According to r2SCAN+rVV10, isolated Ir atom on defective free-standing ML 1H-MoSe2 (one V_Se, upper Se sublayer) (binding site reached from above the sheet) (remark: this method missed its lab check) has a signed height from the midplane of the layer, positive above of 1.60 Å.

At the r2SCAN+rVV10 level, isolated Pd atom on defective free-standing ML 1H-MoS2 (one V_S, upper S sublayer) (adsorbed state for incidence from below) (remark: this method missed its lab check) shows a signed height from the midplane of the layer, positive above of -2.81 Å.